{"formula": "CaS₃", "sg": "Aea2", "xc": "r²SCAN", "remark": "without LO-TO splitting", "highest Γ-point phonon frequency [1/cm]": 495}